monoclinic zirconium oxide (P2_1/c), complex of Mg replacing Zr and a F interstitial defect (Mg(Zr)–F(i)); r²SCAN (remark: Mg_Zr–F_i can rearrange into a lower defect); metastable charge-state transition level (-2/-3) referenced to the VBM: 1.24 eV
Bi2AsS2 (C2/m), Se replacing S (Se(S)), 4i site, fractional coordinates 0.47, 0, 0.76, growth regime where this defect forms most readily; r²SCAN+rVV10 with HSE06 band edges; midgap formation energy: 0.03 eV
As2SeS2 (P2_1/c), Sn replacing As (Sn(As)), atomic position 4e: 0.29, 0.67, 0.98; HSE; charge-state transition level (+1/0) referenced to the VBM: 0.24 eV; charge-state transition level (+1/0) under the CBM: 1.55 eV; charge-state transition level (0/-1) referenced to the VBM: 0.74 eV; charge-state transition level (0/-1) under the CBM: 1.05 eV
IrSrGe3 (I4mm), (001) slab, terminated by half a plane of Ge, with 2 Ge beneath; r²SCAN; electron work function: 4.74 eV
Ta2RuPtSn2 (I-42d), interstitial H, in the growth that favours it most; r²SCAN with HSE06 band edges; formation energy at the VBM for charge state +1: 0.36 eV; formation energy at the VBM for charge state -1: 2.86 eV
Hf3CN2 (Immm); r²SCAN; N(E_F) with SOC: 0.26 per eV per atom; cohesive energy with SOC: 7.55 eV atom⁻¹
Sr3Ga3SbSi2O14 (P321), Li on Sr's site; r²SCAN with HSE06 band edges (remark: further charges may be stable); charge-state transition level (0/-1) referenced to the VBM: 1.95 eV; charge-state transition level (0/-1) under the CBM: 3.57 eV
Nd2HgO4 (C2/m), (001) surface, ending in O over Hg, from the bulk band edges; r²SCAN (remark: 4f levels left out); ionisation energy: 6.30 eV
TaVO5 (Pnma), (011) surface, ending in O over half a plane of O and V; r²SCAN; surface energy per unit area: 0.74 J/m²
Cu2Zn0.75Fe0.25SiS4 (Pmn21), random alloy; r²SCAN; avg. NN spacing (Zn–S): 2.35 angstrom; avg. NN spacing (Fe–S): 2.34 angstrom
KLi4NbO5 (P-1), Ba on K's site; r²SCAN with HSE06 band edges; emission FWHM at 300 K for hole capture in charge state 0: 0.58 eV
ZnInGaO4 (R3m), Se on O's site, site 3a at 0 0 0.36; DD-RSH-CAM (remark: further charges may be stable); charge-state transition level (+4/+2) referenced to the VBM: 1.96 eV; charge-state transition level (+4/+2) under the CBM: 2.51 eV; charge-state transition level (+2/0) referenced to the VBM: 2.12 eV; charge-state transition level (+2/0) under the CBM: 2.35 eV